Simulation summary

| Crystal | Symmetry | Case | Functional | Remark | Result |
|---|---|---|---|---|---|
| orthorhombic Na₄Br₃Cl | Amm2 | - | HSE06 | - | calculated E_g 5.34 eV |
| trigonal SbB₃P₂As₂ | P3m1 | - | PBEsol | - | bulk modulus B 94 GPa |
| NaGaTe2 | P-4m2 | - | HSE06 | - | mean atomic volume 34.3 A^3/atom |
| tetragonal CuPS₃ | P4₂/mnm | - | r2SCAN | - | static dielectric constant 8.4 |
| tetragonal YLu₃Zn₂In₂ | I4mm | - | SevenNet-l3i5 (machine-learned potential) | doubtful: it relaxed to a cell whose proportions differ from the given one's by over 8% | mean atomic volume 23.8 A^3/atom |
| hexagonal Y₄C₂SbP | P6̄m2 | - | PBEsol | - | elastic modulus C33 186.9 GPa; elastic modulus C44 61.35 GPa; isotropic Poisson ratio (VRH) 0.276; longitudinal wave speed c_L in a polycrystal 5.428 km s⁻¹; aggregate shear-wave velocity V_S 3.017 km s⁻¹; Debye temperature from elastic constants 366.8 K |
| IrGe2 | Fm-3m | - | HISS+SOC | without LO-TO splitting | highest-frequency Γ mode without LO–TO splitting 187 cm-1 |
| orthorhombic Sc₃Hf₂AlRh₆ | Immm | - | SevenNet-l3i5 (machine-learned potential) | doubtful: it relaxed to a cell whose proportions differ from the given one's by over 8% | mean atomic volume 16.6 A^3/atom |
| trigonal Li₂GeSTe₂ | P3m1 | - | r2SCAN+SOC | - | mean atomic volume 22.0 A^3/atom |
| trigonal ScIn₂GaN₄ | P3m1 | - | r2SCAN | - | mean atomic volume 14.2 A^3/atom |
| tetragonal TaMoNb₄W₆ | I4/mmm | - | TPSS | - | calculated E_g 0.00 eV |
| tetragonal Ta₈Hg | I4/mmm | - | PBEsol | - | electronic DOS in a window of about ±0.2 eV centered on the Fermi energy 0.817 states/eV per atom |
| orthorhombic Nb₅Ru | Cmmm | - | HSE06 | without LO-TO splitting | highest-frequency Γ mode without LO–TO splitting 256 cm-1 |
| SrCdWMoO8 | I-4 | - | PET-OMat-S (machine-learned potential) | - | bulk modulus B 73 GPa |
| trigonal SrPtTeO₆ | P312 | -4.5% biaxial strain in (0001), no Poisson relaxation | r2SCAN | - | calculated minimum direct band gap 3.380 eV |
| cubic NiAlGe | F4̄3m | +2.4% axial strain in the [110] direction | SevenNet-l3i5 (machine-learned potential) | - | energy relative to the unstrained structure 2.354 meV per atom; uniaxial stress (tension positive) 2.209 GPa |
| rhombohedral Si₅C₃ | R3m | +1% axial strain in the [0001] direction | WC | - | electronic DOS in a window of about ±0.2 eV centered on the Fermi energy 0.169 states/eV per atom |
| CaZrCo2 | P4/mmm | on the lattice of CaZrIr2 | HSE06 | doubtful | lowest zone-center optical phonon frequency (negative if imaginary) 128.9 cm-1 |
| monoclinic InNbS₄ | P2/c | - | r2SCAN+D3(BJ)-ATM | - | formation energy per atom -0.89 eV/atom |
| rhombohedral In₂LuAlSe₆ | R3 | - | PBEsol | - | m_h* (harmonic average over directions) 0.738 mₑ; Voigt–Reuss–Hill shear modulus 25.91 GPa; Young's modulus (Voigt–Reuss–Hill average) 69.00 GPa; elastic modulus C11 106.3 GPa; elastic modulus C12 54.99 GPa; elastic modulus C13 47.70 GPa |
| monoclinic SrRu₂S₄O₂ | C2 | biaxially strained by -2% in the (001) plane | MS1 | - | calculated E_g 0.00 eV |
| SrAg2Si2 | I4/mmm | on the lattice of SrAg2Zn2 | LDA (VWN) | - | calculated E_g 0.00 eV |
| cubic Mg₂HfO₄ | Fd3̄m | at p = 12 GPa | r2SCAN | - | mean atomic volume 10.6 A^3/atom |
| LaRu2Ga2 | I4/mmm | - | PET-OMAD-S (machine-learned potential) | doubtful: it relaxed to a cell whose proportions differ from the given one's by over 8% | formation energy per atom -0.38 eV/atom |
| rhombohedral MgZn₄S₄Se | R3m | +3% biaxial strain in (0001), no Poisson relaxation | LC-ωPBE | - | calculated E_g 7.39 eV |
| tetragonal Hg₃SnSeTe₃ | P4/mmm | - | HSEsol | - | mean atomic volume 26.8 A^3/atom |
| orthorhombic indium monosulfide | Pnnm | biaxially strained by -0.8% in the (001) plane | r2SCAN | - | longest center-to-vertex distance in the S coordination polyhedron 2.559 Å; relative change in the (001) interplanar spacing 0.293 % |
| tetragonal Ta₃Mo₂ | I4/mmm | - | PET-OMat-S (machine-learned potential) | - | formation energy per atom -0.16 eV/atom |
| RbNaLiH3 | Imm2 | - | PBEsol | - | one-third of the trace of the high-frequency dielectric tensor 3.269; direction-averaged n(0) 1.808 |
| tetragonal Hf₄PdGa | I422 | - | HISS | - | calculated E_g 0.00 eV |
| triclinic ZnCdAl₂I₈ | P1 | - | DD-r2SCANH | - | calculated minimum direct band gap 4.199 eV |
| monoclinic Tl₂HSBr | P2₁/m | - | HLE17 | - | electron band mass 0.42 mₑ |